compound & case & theory & remark & harmonic wave number of the lowest-energy mode in the band [cm⁻¹] & harmonic wavenumber of the highest mode in the band [cm⁻¹] & harmonic IR band position for out-of-plane polarization [cm⁻¹] & ν̃_harm for in-plane polarised light [cm⁻¹] \\
\hline
hydroxylated (101) face of α-cristobalite SiO2 with 4.9 OH nm⁻² present as single silanols & band of the Si-O stretch of OH bonded to Si (mixed with the motion of the slab's own bonds; 2 modes per cell) at the reacting site before the step O-HfI3* + H → O-HfI2* + HI (earlier: HfI4 binds at O-H and loses I as HI), in-plane cell area of 1.6 nm² & r2SCAN+rVV10 & such values missed their lab check in r2SCAN+rVV10 & 931 & 959 & 948 & 956 \\